Within HSE, the (11-20) surface plane of BaLaAu₄ in P6/mmm (9.5 Å film) is found to have a density of states within about 0.2 eV of the Fermi energy of 0.432 states/eV per atom. A Mo-for-Re substitution (MoRe) in rhenium dioxide trifluoride (ReO₂F₃) in P2₁/c (1 in 8) was studied in rVV10, where its total spin moment ms of the cell equals 1 μB and its largest on-site spin moment equals 0.570 μB. Zn₂SeS in R3m was studied in vdW-DF3-opt1, where its theoretical energy band gap equals 1.22 eV. Within GGA-PBEsol, Ag₈In₃ in C2/m is found to have a volume of 17.9 A^3/atom. Co6Zn2C in P4/mmm was studied in PBEsol+DMFT, where its theoretical energy band gap equals 0.00 eV. A (101)-oriented film of Hf₂Ni₂Ga (about 12 Å thick (on the ordered crystal's own axes), with Fe for the outermost Ni) was studied in HSE, where its density of states within about 0.2 eV of the Fermi energy equals 0.464 states/eV per atom, its degree of spin polarisation around EF equals 1.43 % and its largest on-site spin moment equals 2.786 μB. Within DFT-LDA, a Cs-for-Ba substitution (CsBa) in Ba₂LaTaO₆ in R-3 (25% Cs) is found to have a total spin moment ms of the cell of 0.996 μB and a largest on-site spin moment of 0.105 μB. SRO (SrRuO₃) in Imma was studied in MACE-MPA-0 (machine-learned potential), where its E_f equals -1.92 eV/atom. MnCo3Ni4Al8 in I4/mmm was studied in r²SCAN (remark: doubtful), where its aggregate shear-wave velocity VS equals 3.902 km/s and its Debye temperature from elastic wave velocities equals 565.4 K. Within MS1, the (100) surface of BaI4 in P-1 (23.0 Å film) is found to have an EA of 4.29 eV. The (110) surface of Ca2Mg3La in P4/mmm (11.0 Å film) was studied in GGA-PBEsol, where its electron work function equals 3.11 eV. Within r2SCAN+D3(BJ), a neutral At-site vacancy (VAt) (site 2 of 2) in BiAt in C2/m (24-atom cell) is found to have an average outward displacement of the defect's nearest neighbors of -0.140 angstrom and a largest displacement of a host atom of 0.392 angstrom.